1. orthorhombic yttrium zirconium germanide YZrGe2 [Pmn2_1, orthorhombic]: r2SCAN meta-GGA average energy of a set of vacancies 1.87 eV
2. tetragonal NbMnCo2 intermetallic [P4/mmm, tetragonal]: r2SCAN meta-GGA average energy of a set of vacancies 2.22 eV
3. TiTa3Si2 [P21/m]: r2SCAN meta-GGA average energy of a set of vacancies 2.81 eV
4. hexagonal BaAu4Zn6 intermetallic [P-6m2, hexagonal]: r2SCAN meta-GGA average energy of a set of vacancies 0.84 eV
5. Ta3NbNi2 [Fmm2]: r2SCAN meta-GGA average energy of a set of vacancies 2.77 eV
6. orthorhombic strontium dysprosium silicide SrDy3Si4 [Pmmn, orthorhombic]: r2SCAN+rVV10 average energy of a set of vacancies 1.74 eV
7. tetragonal Hf2ZrAl intermetallic [I4/mmm, tetragonal]: r2SCAN meta-GGA average energy of a set of vacancies 2.28 eV
8. monoclinic ordered YGe0.125Si0.875 [C2, monoclinic]: r2SCAN meta-GGA average energy of a set of vacancies 2.01 eV
9. tetragonal MgY4GeSi2 [I4/mcm, tetragonal]: r2SCAN meta-GGA average energy of a set of vacancies 1.83 eV
10. orthorhombic ReRh intermetallic [Pnma, orthorhombic]: r2SCAN meta-GGA average energy of a set of vacancies 2.66 eV
11. orthorhombic Sc9Ba17Li9KSi18 [Pmm2, orthorhombic]: r2SCAN+rVV10 average energy of a set of vacancies 1.75 eV
12. hexagonal titanium beryllium silicide TiBeSi [P6_3/mmc, hexagonal]: r2SCAN meta-GGA average energy of a set of vacancies 1.45 eV
13. Ba4CuZn3Si19 [R3c]: r2SCAN meta-GGA average energy of a set of vacancies 1.70 eV
14. tetragonal titanium molybdenum silicide Ti2MoSi2 [P4/mbm, tetragonal]: r2SCAN meta-GGA average energy of a set of vacancies 2.58 eV
15. orthorhombic Co4Zr2ScGe2Si2 [Immm, orthorhombic]: r2SCAN meta-GGA average energy of a set of vacancies 2.20 eV
16. tetragonal Ta4Os intermetallic [I4/m, tetragonal]: r2SCAN meta-GGA average energy of a set of vacancies 3.27 eV
17. orthorhombic strontium beryllium zinc silicide Sr3Be2ZnSi3 [Cmcm, orthorhombic]: r2SCAN meta-GGA average energy of a set of vacancies 1.93 eV
18. ScNiAl2 [Cmcm]: r2SCAN+rVV10 average energy of a set of vacancies 2.30 eV
19. tetragonal V5Mn4Fe2 intermetallic [I4/mmm, tetragonal]: r2SCAN meta-GGA average energy of a set of vacancies 2.74 eV
20. orthorhombic strontium copper zinc silicide Sr3CuZn2Si3 [Cmcm, orthorhombic]: r2SCAN meta-GGA average energy of a set of vacancies 1.98 eV
21. monoclinic Nb4HfSi2Sb [C2/m, monoclinic]: r2SCAN meta-GGA average energy of a set of vacancies 1.81 eV
22. orthorhombic TaReIr2 intermetallic [Pmm2, orthorhombic]: r2SCAN meta-GGA average energy of a set of vacancies 2.60 eV
23. tetragonal ordered Hf0.4Zr0.6Ge [I4/mmm, tetragonal]: r2SCAN meta-GGA average energy of a set of vacancies 2.81 eV
24. ThMgCu [P-62m]: r2SCAN meta-GGA average energy of a set of vacancies 1.65 eV